At the DFT-r2SCAN level, Ti substituting for W at the coincidence interface of tetragonal WSi2(110) with Ti-terminated TiN(111) (substituting on the most compressed W site, one solute atom per 0.71 nm², matched at 4:9 surface cells, rotated by 0.2°, TiN strained by 1.2% and 0.4%) (remark: not checked against measurements; an idealized interface, with no sites tried inside the TiN) shows an E_seg vs. substitutional solute in bulk WSi2 (E_seg < 0: segregation favored) of 0.03 eV. At the RPBE level, W-site Mg at the symmetric tilt grain boundary with (112) boundary plane and [1-10] tilt axis in C11b WSi2 (one solute atom per 0.82 nm²) (remark: not checked against measurements) shows a minimum segregation energy over all sites, relative to a substitutional site in bulk WSi2 (negative if bound) of -1.18 eV.